| Crystal | Case | Functional | Remark | Y–P bond-stretching force constant k (2 closest P among the neighbours of Y and of its original site) [eV/Å²] | Y–P stretching force constant for the 3rd nearest P among the neighbors of Y and of its initial site [eV/Å²] | k_stretch(Y–P) for the 4th closest P to Y among those adjacent to it or to its initial site [eV/Å²] |
|---|---|---|---|---|---|---|
| c-boron phosphide | substitutional yttrium impurity at the boron site (YB), relaxed off-site Y configuration, +2 charge state | r2SCAN meta-GGA | rough, as its electronic state depends on the k-points; rough, as an atom is too loosely held to be harmonic; sensitive to a small gap between the defect's levels; its structure depends on the supercell's size | 14.1 | 11.2 | 8.2 |